Simulation summary

According to PBEsol, LaNiO4 in P-1 (remark: without LO-TO splitting) has a highest Γ-point phonon frequency of 896 cm-1.